DFT results

Si30B8O72 model of borosilicate glass with four B for every 15 Si, one CO2 molecule, lowest-energy site in one cell, centered 2.67 Å from the nearest atom of the pristine glass, shortest contact O–B 2.75 Å
functional: rev-vdW-DF2 on r2SCAN+rVV10 geometries
remark: not checked against measurements; the glass is a bond-switching model; a lower site may be missing
E(host + dissolved gas) − E(host) − E(free gas): -0.34 eV

Ta (Im-3m), Sb on Ta's site
functional: r2SCAN meta-GGA
remark: not checked against measurements
solution energy of Sb relative to bulk Sb: -0.47 eV

NiSi2 (Fm-3m), Rh_{Ni} defect, element-rich limits at μ_i = μ_i(pure element) or where a vacancy formation energy reaches zero, other compounds neglected
functional: RPBE on r2SCAN geometries
remark: not checked against measurements
heat of solution of bulk rhodium at the Ni-rich limit: -0.62 eV
heat of solution of bulk rhodium at the Si-rich limit: -1.56 eV

an extra Co atom in amorphous sp²-bonded BN, charge 0, mean over cells' lowest sites
functional: r2SCAN+rVV10 on r2SCAN geometries
remark: not checked against measurements; the glass is a bond-switching model; the glass settled further in some cells; charge or spin leaves the guest in some cells; an electronic state is unsure
solution energy relative to bulk Co: 1.54 eV
solution energy relative to a free Co atom: -3.35 eV

MoN (Pnma), Zn_{N} defect
functional: optB86b-vdW on r2SCAN geometries
remark: not checked against measurements; the perfect host can distort, which makes this less sure
dissolution energy of Zn with bulk Zn and N2 as reference states: 5.26 eV

Mo3Al (Pm-3n), Ta on Mo's site
functional: PBEsol on r2SCAN geometries
remark: not checked against measurements
solution energy of Ta relative to bulk Ta and bulk Mo: -0.10 eV

TaC (Fm-3m), Nb on Ta's site
functional: PBEsol on r2SCAN geometries
remark: not checked against measurements
solution energy of Nb relative to bulk Nb and bulk Ta: 0.07 eV

SnO2 (amorphous), one H2 molecule, lowest-energy site in one cell, centered 1.55 Å from the nearest atom of the pristine glass, shortest contact H–O 2.14 Å
functional: r2SCAN+rVV10
remark: not checked against measurements; a learned potential made the glass; bonds of the glass change; for the intact gas, which may also react with the glass
E(host + dissolved gas) − E(host) − E(free gas): 0.21 eV
ZPE term in the dissolution energy: 0.16 eV

WN (Pm-3m), Br trapped at a vacancy of N, Br next to 4 W and 8 N, including the vacancy's formation, Br taken from HBr with release of H2, removed N referred to the pure element
functional: PBEsol on rescaled r2SCAN geometries
remark: not checked against measurements; the small cell strains the trapped impurity, raising its energy
solution energy without ZPE correction: 5.77 eV
heat of solution with the ZPE correction calculated in r2SCAN: 5.79 eV

an extra Co atom in amorphous Y2O3, charge +3, Fermi level at mid-gap, mean over cells' lowest sites
functional: HSE06 on r2SCAN geometries
remark: not checked against measurements; a learned potential made the glass; the glass settled further in some cells
solution energy relative to a free Co atom: -2.41 eV

borosilicate glass with four B for every 15 Si, containing one interstitial Ir atom, q = +1, midgap Fermi level, mean over the most stable site in each supercell
functional: r2SCAN+rVV10 on r2SCAN geometries
remark: not checked against measurements; the glass is a bond-switching model
solution energy relative to bulk Ir: 5.91 eV
solution energy relative to a free Ir atom: -1.66 eV

Ru (P63/mmc), Be_{Ru} defect
functional: r2SCAN meta-GGA
remark: not checked against measurements
solution energy of Be relative to bulk Be: 0.49 eV